Relaxed structures from a DFT study of the etch step (*N)SiCl3 + HCl(g) + H2O(g) → *NH + H2O(g) + SiCl4(g) (HCl breaking the last Si-N back bond, with H2O as the proton's relay; once the site has reacted with 2 HCl) on β-Si3N4(0001) with 6.0 Cl and 6.0 NH per nm²

They can include metastable forms, forms that only their symmetry keeps from distorting, and reference structures, such as a clean host or a free molecule. Many lattices were held, and may come from another functional. Learned potentials proposed many of the starting structures, and made any amorphous part.

A slab (12 Cl, 32 H, 60 N, 1 O and 45 Si atoms), relaxed in r2SCAN+rVV10 with the first 60 atoms held:
150
Lattice="13.1581 0 0 -6.5791 11.3953 0 0 0 27.5" pbc="T T F"
H 10.907 0.976 6
H 6.859 1.361 6
H 1.971 1.461 6
H 4.328 4.775 6
H 0.28 5.159 6
H 8.55 5.26 6
H -2.251 8.573 6
H 6.859 8.958 6
H 1.971 9.058 6
H 4.546 1.866 6.36
H -0.657 2.727 6.36
H 9.269 3.005 6.359
H -2.033 5.664 6.36
H 5.922 6.525 6.36
H 2.689 6.803 6.359
H 4.546 9.463 6.36
H -0.657 10.323 6.36
H -3.89 10.602 6.359
N 8.772 0 7.197
Si 10.487 0.212 7.197
Si 7.731 1.379 7.197
Si 1.52 2.207 7.197
N -0.203 2.392 7.197
N 4.609 2.426 7.197
N 8.752 2.779 7.197
N 2.193 3.798 7.197
Si 3.908 4.011 7.197
Si 1.152 5.177 7.197
Si 8.099 6.006 7.197
N -1.97 6.225 7.197
N 6.376 6.191 7.197
N 2.173 6.577 7.197
N -4.386 7.597 7.197
Si -2.672 7.809 7.197
Si 7.731 8.975 7.197
Si 1.52 9.804 7.197
N -0.203 9.989 7.197
N 4.609 10.023 7.197
N -4.406 10.375 7.197
N 4.386 0 8.649
N 10.985 1.02 8.649
N 1.97 1.372 8.649
N 6.783 1.406 8.649
Si 5.059 1.591 8.649
Si -1.152 2.42 8.649
Si 9.251 3.586 8.649
N -2.193 3.799 8.649
N 4.406 4.818 8.649
N 0.203 5.205 8.649
N 8.549 5.171 8.649
Si -1.52 5.389 8.649
Si 5.427 6.218 8.649
Si 2.672 7.384 8.649
N 4.386 7.597 8.649
N -2.173 8.617 8.649
N 1.97 8.969 8.649
N 6.782 9.003 8.649
Si 5.059 9.188 8.649
Si -1.152 10.017 8.649
Si -3.908 11.183 8.649
N 8.772 0.005 10.104
Si 10.489 0.207 10.094
Si 7.734 1.39 10.098
Si 1.503 2.213 10.096
N -0.217 2.404 10.086
N 4.632 2.426 10.088
N 8.757 2.794 10.098
Si 3.918 4.001 10.12
Si 1.159 5.185 10.119
Si 8.087 6.004 10.095
N -1.928 6.222 10.1
N 6.357 6.175 10.092
N 2.176 6.589 10.094
N 8.773 7.59 10.109
Si -2.663 7.799 10.099
Si 7.742 8.98 10.095
Si 1.514 9.811 10.094
N -0.211 9.986 10.094
N 4.615 10.017 10.091
N -4.389 10.372 10.1
N 2.199 3.802 10.182
N 10.985 1.02 11.543
N 2.006 1.343 11.457
N 6.779 1.405 11.548
Si 5.06 1.574 11.539
N 8.558 5.185 11.545
Si 5.415 6.223 11.55
Si 2.669 7.404 11.545
N -2.183 8.625 11.547
N 1.977 8.981 11.544
N 6.793 9.021 11.549
Si 5.073 9.193 11.549
Si -1.153 2.42 11.551
Si 9.257 3.603 11.555
N -2.184 3.804 11.636
N 4.386 4.813 11.603
N 0.247 5.178 11.606
Si -1.488 5.379 11.559
N 4.385 7.606 11.633
Si -1.148 10.006 11.557
Si -3.9 11.184 11.562
N -2.183 11.379 11.651
H 2.191 1.951 12.249
N 4.464 2.431 12.878
N -0.157 2.493 12.926
N 8.735 2.724 12.915
N -2.08 6.261 12.88
N 6.476 6.305 12.864
N 2.185 6.51 12.906
N -0.138 9.982 12.925
N 4.572 10.077 12.913
N 8.765 0.001 13.042
Si 10.454 0.221 12.978
Si 7.733 1.362 12.987
Si 8.14 6.067 12.966
Si -2.682 7.83 12.991
Si 7.74 8.998 12.992
Si 1.538 9.818 12.99
N -4.472 10.402 12.98
Si 3.981 4.028 13.099
Si 1.169 5.168 13.091
N -4.376 7.65 13.071
H 0.378 1.664 13.155
H 4.368 1.847 13.704
N 2.321 3.985 13.744
H -2.159 5.712 13.727
H 2.739 6.718 13.731
H 6.045 6.667 13.704
H -0.658 2.78 13.757
H 9.173 2.997 13.786
H 4.496 9.529 13.762
H -0.591 10.267 13.786
H -4.017 10.648 13.859
Cl 4.964 4.828 14.734
Cl -0.052 5.421 14.735
Cl 10.936 1.065 14.795
Cl 6.712 1.372 14.762
Cl 8.62 5.178 14.771
Cl -2.127 8.648 14.789
Cl 2.067 8.93 14.775
Cl 6.662 8.915 14.784
Si 2.209 3.503 15.416
Cl 3.646 2.123 15.922
Cl 0.542 2.429 15.963
O -4.247 10.785 16.103
H -4.882 10.06 16.178
H 1.837 0.196 16.302
Cl 2.396 4.982 16.803
H -2.719 10.69 17.007
Cl -1.543 10.698 17.583

A slab (12 Cl, 32 H, 60 N, 1 O and 45 Si atoms), relaxed in r2SCAN+rVV10 with the first 60 atoms held:
150
Lattice="13.1581 0 0 -6.5791 11.3953 0 0 0 27.5" pbc="T T F"
H 10.907 0.976 6
H 6.859 1.361 6
H 1.971 1.461 6
H 4.328 4.775 6
H 0.28 5.159 6
H 8.55 5.26 6
H -2.251 8.573 6
H 6.859 8.958 6
H 1.971 9.058 6
H 4.546 1.866 6.36
H -0.657 2.727 6.36
H 9.269 3.005 6.359
H -2.033 5.664 6.36
H 5.922 6.525 6.36
H 2.689 6.803 6.359
H 4.546 9.463 6.36
H -0.657 10.323 6.36
H -3.89 10.602 6.359
N 8.772 0 7.197
Si 10.487 0.212 7.197
Si 7.731 1.379 7.197
Si 1.52 2.207 7.197
N -0.203 2.392 7.197
N 4.609 2.426 7.197
N 8.752 2.779 7.197
N 2.193 3.798 7.197
Si 3.908 4.011 7.197
Si 1.152 5.177 7.197
Si 8.099 6.006 7.197
N -1.97 6.225 7.197
N 6.376 6.191 7.197
N 2.173 6.577 7.197
N -4.386 7.597 7.197
Si -2.672 7.809 7.197
Si 7.731 8.975 7.197
Si 1.52 9.804 7.197
N -0.203 9.989 7.197
N 4.609 10.023 7.197
N -4.406 10.375 7.197
N 4.386 0 8.649
N 10.985 1.02 8.649
N 1.97 1.372 8.649
N 6.783 1.406 8.649
Si 5.059 1.591 8.649
Si -1.152 2.42 8.649
Si 9.251 3.586 8.649
N -2.193 3.799 8.649
N 4.406 4.818 8.649
N 0.203 5.205 8.649
N 8.549 5.171 8.649
Si -1.52 5.389 8.649
Si 5.427 6.218 8.649
Si 2.672 7.384 8.649
N 4.386 7.597 8.649
N -2.173 8.617 8.649
N 1.97 8.969 8.649
N 6.782 9.003 8.649
Si 5.059 9.188 8.649
Si -1.152 10.017 8.649
Si -3.908 11.183 8.649
N 8.766 0.011 10.123
Si 10.488 0.21 10.099
Si 7.722 1.397 10.112
Si 1.505 2.204 10.097
N -0.211 2.412 10.081
N 4.629 2.425 10.097
N 8.758 2.788 10.09
Si 3.92 3.996 10.124
Si 1.166 5.192 10.117
Si 8.084 6 10.096
N -1.933 6.225 10.084
N 6.353 6.169 10.093
N 2.186 6.593 10.101
N 8.773 7.583 10.113
Si -2.663 7.803 10.104
Si 7.743 8.975 10.096
Si 1.508 9.814 10.1
N -0.212 9.983 10.097
N 4.612 10.018 10.091
N -4.378 10.349 10.074
N 2.198 3.8 10.206
N 1.972 1.291 11.438
N 11.007 1.014 11.55
Si -1.144 2.42 11.541
Si 9.272 3.606 11.531
N 8.534 5.165 11.541
Si -1.505 5.373 11.526
Si 2.689 7.433 11.539
Si -3.889 11.147 11.536
N 6.773 1.451 11.582
Si 5.041 1.57 11.56
N -2.171 3.798 11.581
N 4.394 4.799 11.621
N 0.245 5.232 11.608
Si 5.417 6.229 11.552
N 4.399 7.618 11.62
N -2.156 8.594 11.565
N 1.954 8.988 11.565
N 6.804 9.03 11.555
Si 5.091 9.206 11.55
Si -1.15 10 11.567
N -2.179 11.374 11.598
H 2.144 1.829 12.274
N -2.159 6.192 12.835
N 4.356 2.39 12.912
N -0.147 2.554 12.925
N 8.821 2.718 12.892
N 6.468 6.309 12.87
N 2.267 6.515 12.909
N 4.561 10.074 12.914
N -4.376 10.328 12.937
Si 10.46 0.224 12.987
Si 7.759 1.41 13.012
Si 8.133 6.053 12.966
Si -2.685 7.787 13.004
Si 7.767 8.997 13
Si 1.511 9.848 13.01
N -0.163 10.028 12.953
N 8.765 0.022 13.072
Si 4.016 4.014 13.116
Si 1.104 5.328 13.098
N -4.382 7.625 13.076
H 0.349 1.715 13.215
H 4.262 1.749 13.727
H -0.687 2.858 13.731
H 1.807 3.103 13.722
H -2.268 5.628 13.667
H 6.067 6.76 13.683
H 9.216 3.034 13.768
H 2.758 6.792 13.755
H 4.543 9.537 13.773
H -0.653 10.384 13.78
H -3.787 10.557 13.759
N 2.237 4.031 13.898
O 1.592 1.378 14.68
Cl 4.977 4.817 14.716
Cl -0.089 5.755 14.674
Cl 11.026 1.066 14.794
Cl 6.842 1.609 14.809
Cl 8.588 5.14 14.77
Cl -2.058 8.389 14.835
Cl 2.052 8.946 14.786
Cl 6.719 8.996 14.793
H 2.419 0.859 14.915
Cl 4.109 0.054 15.129
H 0.903 1.04 15.263
Si 2.176 3.999 15.797
Cl 0.388 3.358 16.546
Cl 2.506 5.878 16.506
Cl 3.527 2.803 16.671

A slab (12 Cl, 32 H, 60 N, 1 O and 45 Si atoms), relaxed in r2SCAN+rVV10 with the first 60 atoms held:
150
Lattice="13.1581 0 0 -6.5791 11.3953 0 0 0 27.5" pbc="T T F"
H 10.907 0.976 6
H 6.859 1.361 6
H 1.971 1.461 6
H 4.328 4.775 6
H 0.28 5.159 6
H 8.55 5.26 6
H -2.251 8.573 6
H 6.859 8.958 6
H 1.971 9.058 6
H 4.546 1.866 6.36
H -0.657 2.727 6.36
H 9.269 3.005 6.359
H -2.033 5.664 6.36
H 5.922 6.525 6.36
H 2.689 6.803 6.359
H 4.546 9.463 6.36
H -0.657 10.323 6.36
H -3.89 10.602 6.359
N 8.772 0 7.197
Si 10.487 0.212 7.197
Si 7.731 1.379 7.197
Si 1.52 2.207 7.197
N -0.203 2.392 7.197
N 4.609 2.426 7.197
N 8.752 2.779 7.197
N 2.193 3.798 7.197
Si 3.908 4.011 7.197
Si 1.152 5.177 7.197
Si 8.099 6.006 7.197
N -1.97 6.225 7.197
N 6.376 6.191 7.197
N 2.173 6.577 7.197
N -4.386 7.597 7.197
Si -2.672 7.809 7.197
Si 7.731 8.975 7.197
Si 1.52 9.804 7.197
N -0.203 9.989 7.197
N 4.609 10.023 7.197
N -4.406 10.375 7.197
N 4.386 0 8.649
N 10.985 1.02 8.649
N 1.97 1.372 8.649
N 6.783 1.406 8.649
Si 5.059 1.591 8.649
Si -1.152 2.42 8.649
Si 9.251 3.586 8.649
N -2.193 3.799 8.649
N 4.406 4.818 8.649
N 0.203 5.205 8.649
N 8.549 5.171 8.649
Si -1.52 5.389 8.649
Si 5.427 6.218 8.649
Si 2.672 7.384 8.649
N 4.386 7.597 8.649
N -2.173 8.617 8.649
N 1.97 8.969 8.649
N 6.782 9.003 8.649
Si 5.059 9.188 8.649
Si -1.152 10.017 8.649
Si -3.908 11.183 8.649
N 8.774 0.003 10.106
Si 10.492 0.205 10.097
Si 7.737 1.387 10.098
Si 1.501 2.213 10.093
N -0.222 2.399 10.093
N 4.634 2.417 10.099
N 8.753 2.794 10.1
N 2.199 3.798 10.138
Si 3.917 3.997 10.111
Si 1.16 5.181 10.105
Si 8.09 6.006 10.096
N -1.956 6.22 10.097
N 6.364 6.189 10.097
N 2.18 6.587 10.094
N 8.771 7.594 10.112
Si -2.669 7.801 10.096
Si 7.739 8.98 10.097
Si 1.519 9.808 10.096
N -0.208 9.98 10.094
N 4.619 10.014 10.097
N -4.387 10.367 10.092
N 10.98 1.019 11.549
N 1.997 1.33 11.455
N 1.99 8.982 11.546
Si -3.888 11.182 11.541
N 6.789 1.394 11.553
Si 5.071 1.574 11.558
Si -1.16 2.423 11.559
Si 9.251 3.602 11.557
N -2.195 3.807 11.637
N 4.414 4.804 11.577
N 0.217 5.192 11.56
N 8.561 5.188 11.552
Si -1.498 5.383 11.552
Si 5.422 6.211 11.559
Si 2.668 7.393 11.554
N 4.389 7.596 11.645
N -2.183 8.619 11.552
N 6.797 9.026 11.562
Si 5.071 9.185 11.557
Si -1.14 9.998 11.556
N -2.175 11.373 11.658
H 2.212 1.965 12.219
N 4.537 2.427 12.926
N 8.731 2.726 12.923
N 6.456 6.246 12.909
N -2.008 6.264 12.918
N 2.143 6.52 12.911
N -0.127 9.975 12.924
N 4.578 10.073 12.923
Si 10.467 0.22 12.99
Si 7.738 1.36 12.994
N -0.2 2.489 12.952
Si 3.937 4.003 13.035
Si 1.16 5.138 13.015
Si 8.127 6.044 12.985
Si -2.673 7.804 12.987
Si 7.748 8.974 12.998
Si 1.552 9.816 12.991
N -4.413 10.365 12.973
N 8.775 0.002 13.066
N -4.369 7.623 13.069
H 0.385 1.702 13.19
N 2.259 3.872 13.248
H 4.321 1.839 13.726
H -3.669 10.321 13.668
H -0.686 2.802 13.781
H 9.185 2.996 13.788
H 1.97 3.076 13.811
H -1.998 5.734 13.781
H 5.996 6.502 13.774
H 2.679 6.712 13.751
H 4.534 9.532 13.778
H -0.575 10.291 13.776
H 1.792 0.412 14.292
O 2.085 1.248 14.699
Cl 10.979 1.051 14.819
Cl 6.717 1.363 14.788
Cl 4.61 4.851 14.812
Cl 0.097 5.197 14.801
Cl 8.625 5.165 14.788
Cl -2.168 8.696 14.791
Cl 2.069 8.937 14.79
Cl 6.734 8.978 14.804
H 1.709 1.266 15.588
Cl 3.899 2.348 17.444
Cl 0.609 2.504 17.479
Cl 2.388 5.273 17.788
Si 2.315 3.314 18.241
Cl 2.307 3.073 20.245

A slab (12 Cl, 32 H, 60 N, 1 O and 45 Si atoms), relaxed in r2SCAN+rVV10 with the first 60 atoms held:
150
Lattice="13.1581 0 0 -6.5791 11.3953 0 0 0 27.5" pbc="T T F"
H 10.907 0.976 6
H 6.859 1.361 6
H 1.971 1.461 6
H 4.328 4.775 6
H 0.28 5.159 6
H 8.55 5.26 6
H -2.251 8.573 6
H 6.859 8.958 6
H 1.971 9.058 6
H 4.546 1.866 6.36
H -0.657 2.727 6.36
H 9.269 3.005 6.359
H -2.033 5.664 6.36
H 5.922 6.525 6.36
H 2.689 6.803 6.359
H 4.546 9.463 6.36
H -0.657 10.323 6.36
H -3.89 10.602 6.359
N 8.772 0 7.197
Si 10.487 0.212 7.197
Si 7.731 1.379 7.197
Si 1.52 2.207 7.197
N -0.203 2.392 7.197
N 4.609 2.426 7.197
N 8.752 2.779 7.197
N 2.193 3.798 7.197
Si 3.908 4.011 7.197
Si 1.152 5.177 7.197
Si 8.099 6.006 7.197
N -1.97 6.225 7.197
N 6.376 6.191 7.197
N 2.173 6.577 7.197
N -4.386 7.597 7.197
Si -2.672 7.809 7.197
Si 7.731 8.975 7.197
Si 1.52 9.804 7.197
N -0.203 9.989 7.197
N 4.609 10.023 7.197
N -4.406 10.375 7.197
N 4.386 0 8.649
N 10.985 1.02 8.649
N 1.97 1.372 8.649
N 6.783 1.406 8.649
Si 5.059 1.591 8.649
Si -1.152 2.42 8.649
Si 9.251 3.586 8.649
N -2.193 3.799 8.649
N 4.406 4.818 8.649
N 0.203 5.205 8.649
N 8.549 5.171 8.649
Si -1.52 5.389 8.649
Si 5.427 6.218 8.649
Si 2.672 7.384 8.649
N 4.386 7.597 8.649
N -2.173 8.617 8.649
N 1.97 8.969 8.649
N 6.782 9.003 8.649
Si 5.059 9.188 8.649
Si -1.152 10.017 8.649
Si -3.908 11.183 8.649
N 8.772 0.005 10.103
Si 10.489 0.207 10.094
Si 7.734 1.39 10.097
Si 1.504 2.212 10.096
N -0.217 2.403 10.086
N 4.632 2.426 10.089
N 8.757 2.793 10.098
Si 3.918 4.001 10.12
Si 1.159 5.185 10.12
Si 8.087 6.003 10.095
N -1.928 6.222 10.1
N 6.357 6.175 10.092
N 2.176 6.589 10.094
N 8.774 7.59 10.109
Si -2.663 7.798 10.1
Si 7.742 8.98 10.096
Si 1.514 9.811 10.094
N -0.211 9.986 10.094
N 4.615 10.017 10.091
N -4.389 10.371 10.1
N 2.199 3.802 10.182
N 10.984 1.02 11.543
N 2.008 1.344 11.457
N 6.779 1.405 11.548
Si 5.06 1.574 11.539
N 8.558 5.184 11.545
Si 5.415 6.224 11.55
Si 2.669 7.404 11.545
N -2.182 8.625 11.548
N 1.977 8.981 11.545
N 6.794 9.022 11.55
Si 5.074 9.194 11.549
Si -1.152 2.419 11.551
Si 9.257 3.603 11.555
N -2.184 3.803 11.637
N 4.387 4.813 11.604
N 0.247 5.177 11.607
Si -1.488 5.379 11.56
N 4.385 7.606 11.633
Si -1.148 10.006 11.558
Si -3.9 11.183 11.562
N -2.182 11.379 11.651
H 2.191 1.951 12.249
N 4.466 2.431 12.88
N -0.154 2.489 12.925
N 8.734 2.724 12.915
N -2.08 6.26 12.88
N 6.477 6.307 12.863
N 2.185 6.511 12.906
N -0.138 9.982 12.926
N 4.573 10.077 12.914
N 8.765 0 13.043
Si 10.454 0.221 12.978
Si 7.733 1.362 12.987
Si 8.141 6.068 12.965
Si -2.681 7.83 12.992
Si 7.741 8.998 12.993
Si 1.538 9.818 12.991
N -4.472 10.402 12.98
H 0.382 1.66 13.148
Si 3.984 4.029 13.1
Si 1.17 5.168 13.091
N -4.376 7.651 13.072
H 4.373 1.848 13.706
N 2.323 3.986 13.745
H -2.154 5.714 13.729
H 2.741 6.718 13.73
H 6.046 6.668 13.704
H -0.654 2.772 13.759
H 9.17 2.999 13.787
H 4.499 9.53 13.763
H -0.591 10.27 13.786
H -4.02 10.652 13.86
Cl 4.967 4.83 14.734
Cl -0.051 5.418 14.735
Cl 10.935 1.066 14.795
Cl 6.712 1.369 14.763
Cl 8.619 5.177 14.77
Cl -2.124 8.648 14.79
Cl 2.065 8.931 14.778
Cl 6.664 8.919 14.785
Si 2.212 3.503 15.416
Cl 3.652 2.128 15.927
Cl 0.548 2.425 15.961
O -4.22 10.774 16.083
H -4.837 10.036 16.171
H 1.851 0.174 16.296
Cl 2.394 4.984 16.802
H -2.708 10.689 16.998
Cl -1.541 10.685 17.594

A slab (12 Cl, 32 H, 60 N, 1 O and 45 Si atoms), relaxed in r2SCAN+rVV10 with the first 60 atoms held:
150
Lattice="13.1581 0 0 -6.5791 11.3953 0 0 0 27.5" pbc="T T F"
H 10.907 0.976 6
H 6.859 1.361 6
H 1.971 1.461 6
H 4.328 4.775 6
H 0.28 5.159 6
H 8.55 5.26 6
H -2.251 8.573 6
H 6.859 8.958 6
H 1.971 9.058 6
H 4.546 1.866 6.36
H -0.657 2.727 6.36
H 9.269 3.005 6.359
H -2.033 5.664 6.36
H 5.922 6.525 6.36
H 2.689 6.803 6.359
H 4.546 9.463 6.36
H -0.657 10.323 6.36
H -3.89 10.602 6.359
N 8.772 0 7.197
Si 10.487 0.212 7.197
Si 7.731 1.379 7.197
Si 1.52 2.207 7.197
N -0.203 2.392 7.197
N 4.609 2.426 7.197
N 8.752 2.779 7.197
N 2.193 3.798 7.197
Si 3.908 4.011 7.197
Si 1.152 5.177 7.197
Si 8.099 6.006 7.197
N -1.97 6.225 7.197
N 6.376 6.191 7.197
N 2.173 6.577 7.197
N -4.386 7.597 7.197
Si -2.672 7.809 7.197
Si 7.731 8.975 7.197
Si 1.52 9.804 7.197
N -0.203 9.989 7.197
N 4.609 10.023 7.197
N -4.406 10.375 7.197
N 4.386 0 8.649
N 10.985 1.02 8.649
N 1.97 1.372 8.649
N 6.783 1.406 8.649
Si 5.059 1.591 8.649
Si -1.152 2.42 8.649
Si 9.251 3.586 8.649
N -2.193 3.799 8.649
N 4.406 4.818 8.649
N 0.203 5.205 8.649
N 8.549 5.171 8.649
Si -1.52 5.389 8.649
Si 5.427 6.218 8.649
Si 2.672 7.384 8.649
N 4.386 7.597 8.649
N -2.173 8.617 8.649
N 1.97 8.969 8.649
N 6.782 9.003 8.649
Si 5.059 9.188 8.649
Si -1.152 10.017 8.649
Si -3.908 11.183 8.649
N 8.772 0.004 10.101
Si 10.489 0.207 10.094
Si 7.736 1.39 10.096
Si 1.501 2.213 10.095
N -0.22 2.405 10.087
N 4.63 2.425 10.086
N 8.757 2.794 10.099
Si 3.917 4.001 10.121
Si 1.158 5.185 10.122
Si 8.085 6.003 10.096
N -1.928 6.221 10.102
N 6.356 6.175 10.096
N 2.177 6.588 10.094
N 8.772 7.589 10.111
Si -2.664 7.797 10.098
Si 7.742 8.98 10.096
Si 1.515 9.81 10.094
N -0.21 9.982 10.093
N 4.617 10.017 10.092
N -4.388 10.369 10.095
N 2.198 3.801 10.182
N 10.981 1.02 11.543
N 2 1.337 11.454
N 6.78 1.403 11.544
Si 5.061 1.57 11.532
N 8.553 5.186 11.549
Si 2.673 7.405 11.543
N -2.184 8.621 11.547
N 1.978 8.98 11.544
Si -1.157 2.42 11.551
Si 9.254 3.605 11.557
N -2.186 3.807 11.638
N 4.385 4.81 11.606
N 0.248 5.181 11.612
Si -1.487 5.382 11.564
Si 5.413 6.222 11.555
N 4.389 7.608 11.631
N 6.798 9.034 11.556
Si 5.076 9.197 11.552
Si -1.146 10 11.555
Si -3.896 11.184 11.55
N -2.18 11.374 11.644
H 2.181 1.941 12.251
N 4.457 2.42 12.866
N -0.164 2.489 12.927
N 8.731 2.723 12.914
N -2.072 6.264 12.89
N 6.467 6.306 12.876
N 2.2 6.508 12.905
N -0.14 9.974 12.925
N 4.574 10.079 12.918
Si 10.45 0.221 12.979
Si 7.73 1.361 12.986
Si 8.132 6.065 12.972
Si -2.686 7.828 12.99
Si 7.747 9.002 12.997
Si 1.537 9.815 12.991
N -4.449 10.4 12.975
N 2.182 11.393 13.037
Si 3.976 4.014 13.098
Si 1.174 5.175 13.096
N -4.38 7.647 13.069
H 0.365 1.658 13.16
H 4.368 1.837 13.692
N 2.312 3.973 13.736
H -2.15 5.715 13.737
H 6.031 6.648 13.723
H 2.747 6.725 13.732
H -0.666 2.779 13.756
H 9.167 2.996 13.787
H 4.504 9.533 13.769
H -0.591 10.264 13.786
H -3.865 10.558 13.792
Cl 4.981 4.754 14.744
Cl 10.915 1.069 14.796
Cl 6.703 1.368 14.757
Cl 8.618 5.175 14.773
Cl -0.021 5.466 14.751
Cl -2.168 8.691 14.785
Cl 2.06 8.932 14.779
Cl 6.707 8.976 14.807
Si 2.174 3.435 15.391
Cl 3.524 1.937 15.821
Cl 0.46 2.459 15.958
H -4.95 10.006 16.514
H 1.735 0.11 16.836
Cl 2.458 4.859 16.817
O -4.528 10.636 17.112
H -2.822 10.61 17.334
Cl -1.515 10.674 17.499

A slab (12 Cl, 32 H, 60 N, 1 O and 45 Si atoms), relaxed in r2SCAN+rVV10 with the first 60 atoms held:
150
Lattice="13.1581 0 0 -6.5791 11.3953 0 0 0 27.5" pbc="T T F"
H 10.907 0.976 6
H 6.859 1.361 6
H 1.971 1.461 6
H 4.328 4.775 6
H 0.28 5.159 6
H 8.55 5.26 6
H -2.251 8.573 6
H 6.859 8.958 6
H 1.971 9.058 6
H 4.546 1.866 6.36
H -0.657 2.727 6.36
H 9.269 3.005 6.359
H -2.033 5.664 6.36
H 5.922 6.525 6.36
H 2.689 6.803 6.359
H 4.546 9.463 6.36
H -0.657 10.323 6.36
H -3.89 10.602 6.359
N 8.772 0 7.197
Si 10.487 0.212 7.197
Si 7.731 1.379 7.197
Si 1.52 2.207 7.197
N -0.203 2.392 7.197
N 4.609 2.426 7.197
N 8.752 2.779 7.197
N 2.193 3.798 7.197
Si 3.908 4.011 7.197
Si 1.152 5.177 7.197
Si 8.099 6.006 7.197
N -1.97 6.225 7.197
N 6.376 6.191 7.197
N 2.173 6.577 7.197
N -4.386 7.597 7.197
Si -2.672 7.809 7.197
Si 7.731 8.975 7.197
Si 1.52 9.804 7.197
N -0.203 9.989 7.197
N 4.609 10.023 7.197
N -4.406 10.375 7.197
N 4.386 0 8.649
N 10.985 1.02 8.649
N 1.97 1.372 8.649
N 6.783 1.406 8.649
Si 5.059 1.591 8.649
Si -1.152 2.42 8.649
Si 9.251 3.586 8.649
N -2.193 3.799 8.649
N 4.406 4.818 8.649
N 0.203 5.205 8.649
N 8.549 5.171 8.649
Si -1.52 5.389 8.649
Si 5.427 6.218 8.649
Si 2.672 7.384 8.649
N 4.386 7.597 8.649
N -2.173 8.617 8.649
N 1.97 8.969 8.649
N 6.782 9.003 8.649
Si 5.059 9.188 8.649
Si -1.152 10.017 8.649
Si -3.908 11.183 8.649
N 8.771 0.005 10.102
Si 10.489 0.206 10.094
Si 7.736 1.391 10.096
Si 1.5 2.213 10.095
N -0.221 2.406 10.087
N 4.63 2.427 10.083
N 8.757 2.796 10.099
Si 3.916 4.002 10.12
Si 1.158 5.187 10.124
Si 8.085 6.003 10.095
N -1.929 6.22 10.104
N 6.356 6.171 10.096
N 2.179 6.589 10.094
N 8.772 7.588 10.109
Si -2.665 7.797 10.098
Si 7.741 8.98 10.099
Si 1.515 9.81 10.094
N -0.21 9.984 10.091
N 4.618 10.017 10.094
N -4.387 10.368 10.094
N 2.197 3.802 10.182
N 10.977 1.021 11.544
N 1.999 1.339 11.452
N 6.779 1.409 11.544
Si 5.059 1.571 11.528
Si 2.68 7.407 11.542
N -2.184 8.622 11.546
N 1.977 8.979 11.543
Si -1.148 10.002 11.55
Si -3.896 11.185 11.548
Si -1.158 2.418 11.552
Si 9.255 3.605 11.558
N -2.185 3.808 11.643
N 4.385 4.807 11.608
N 0.252 5.187 11.62
N 8.552 5.186 11.55
Si -1.484 5.384 11.568
Si 5.412 6.219 11.555
N 4.394 7.609 11.625
N 6.801 9.03 11.559
Si 5.081 9.197 11.554
N -2.179 11.376 11.637
H 2.17 1.941 12.252
N 4.451 2.417 12.86
N -0.166 2.484 12.927
N 8.728 2.728 12.918
N -2.07 6.268 12.895
N 6.463 6.301 12.882
N 2.223 6.506 12.904
N -0.142 9.98 12.917
N 4.572 10.075 12.92
N 8.759 -0.001 13.037
Si 10.45 0.217 12.981
Si 7.732 1.361 12.981
Si 8.129 6.077 12.961
Si -2.687 7.833 12.99
Si 7.742 9.011 13.012
Si 1.535 9.815 12.99
N -4.446 10.401 12.969
Si 3.966 4.008 13.095
Si 1.183 5.188 13.103
N -4.379 7.65 13.071
H 0.357 1.65 13.164
H 4.344 1.83 13.681
N 2.304 3.968 13.74
H -2.12 5.727 13.749
H 2.76 6.735 13.736
H 6.035 6.698 13.711
H -0.666 2.778 13.757
H 9.212 2.956 13.778
H 4.547 9.544 13.784
H -0.597 10.267 13.776
H -3.924 10.618 13.811
Cl 4.987 4.73 14.741
Cl 10.908 1.07 14.793
Cl 6.699 1.373 14.758
Cl 8.63 5.173 14.775
Cl 0.012 5.535 14.765
Cl -2.165 8.694 14.793
Cl 2.045 8.933 14.771
Cl 6.722 8.98 14.803
Si 2.14 3.395 15.384
Cl 3.427 1.817 15.755
Cl 0.392 2.518 15.956
H 7.195 5.939 16.657
Cl 2.517 4.776 16.829
Cl 4.357 7.903 17.149
H 5.36 7.049 17.277
H 6.214 5.037 17.407
O 6.604 5.918 17.423
